Computed values

crystal & system & theory & remark & excess specific resistance relative to the clean boundary [fΩ m²] & resistance–area product (RA) [fΩ m²] & mean electron reflection probability [%] & Landauer G/A [×10¹⁵ S/m²] \\
\hline
Zn on the Al site at the Σ3 (112)[1-10] symmetric tilt grain boundary of CsCl-type RuAl & 1.15 solute atoms per nm² & r2SCAN + Landauer transport & this method missed its lab check on pure metals' clean boundaries; may not be converged & 0.021 & 0.676 & 47.9 & 0.7093 \\
Ru at the Σ5(001) twist GB in fcc Cu & substituting for Cu, 1.56 solute atoms per nm² & r2SCAN + Landauer transport & this method missed its lab check on pure metals' clean boundaries; what a magnetic solute adds depends strongly on the functional; the functionals differ on the solute's moment; may not be converged & 0.145 & 0.303 & 25.1 & 0.8294 \\
S substituting for Ni at the Σ5 (210)[001] symmetric tilt grain boundary in CsCl-type NiAl & 2.73 solute atoms per nm² & LAK + Landauer transport & the same calculation in r2SCAN missed its lab check on pure metals' clean boundaries; the solute changed the boundary's structure; may not be converged & 0.401 & 1.25 & 55.9 & 0.4465 \\
Ni at the (10-12)[1-210] symmetric tilt grain boundary in hcp Ru & substituting for Ru, 1.46 solute atoms per nm² & r2SCAN + Landauer transport & this method missed its lab check on pure metals' clean boundaries; may not be converged & -0.022 & 0.522 & 47.6 & 0.9129 \\
Zn-decorated Σ9 (114)[1-10] symmetric tilt grain boundary in bcc Mo & substituting for Mo, 2.37 solute atoms per nm² & PBEsol + Landauer transport & the same calculation in r2SCAN missed its lab check on pure metals' clean boundaries; may not be converged & -0.034 & 0.805 & 50.5 & 0.6273 \\
Cu at the Σ5 (210)[001] symmetric tilt grain boundary in fcc Ir & substituting for Ir, 1.21 solute atoms per nm² & LAK + Landauer transport & the same calculation in r2SCAN missed its lab check on pure metals' clean boundaries; may not be converged & 0.125 & 0.609 & 55.2 & 0.9052 \\
substitutional S on the Si site at the (112)[1-10] symmetric tilt grain boundary of C11b MoSi$_{2}$ & 2.44 solute atoms per nm² & PBEsol + Landauer transport & the same calculation in r2SCAN missed its lab check on pure metals' clean boundaries; the functionals differ widely on the added resistance; may not be converged; sensitive to the cell, as the crystal has few channels & -1.3 & 12.4 & 64.2 & 0.05167 \\
B substituting for Si at the Σ11 (113)[1-10] symmetric tilt grain boundary in fluorite CoSi2 & 2.13 solute atoms per nm² & r2SCAN + Landauer transport & this method missed its lab check on pure metals' clean boundaries; may not be converged & -0.32 & 1.67 & 57.2 & 0.3433 \\
Ti substituted for Si at the (131) twin boundary in TiSi$_{2}$ (C54 structure) & 2.74 solute atoms per nm², with a the shortest axis and c the longest & r2SCAN + Landauer transport & this method missed its lab check on pure metals' clean boundaries; may not be converged & 0.83 & 2.77 & 63.3 & 0.2288 \\
silver at the Σ5 [001](210) symmetrical tilt grain boundary in fcc rhodium & substituting for Rh, 6.19 solute atoms per nm² & r2SCAN + Landauer transport & this method missed its lab check on pure metals' clean boundaries; may not be converged & 0.243 & 0.552 & 56.6 & 1.025 \\
Ti at the Σ11 (113) symmetric tilt boundary about [1-10] in fcc Al & substituting for Al, 1.08 solute atoms per nm² & r2SCAN + Landauer transport & this method missed its lab check on pure metals' clean boundaries; may not be converged & 0.098 & 0.445 & 38.9 & 0.8759 \\